{"formula": "NbW", "sg": "Fd-3m", "case": "(111) face, 11.1 Å thick layer", "xc": "PBEsol+SOC", "electronic density of states near the Fermi level (within about 0.2 eV) [states/eV per atom]": 0.899}
{"formula": "Sn4SbAs2", "sg": "I-42m", "xc": "r²SCAN+D3(BJ)", "electronic density of states near the Fermi level (within about 0.2 eV) [states/eV per atom]": 0.318}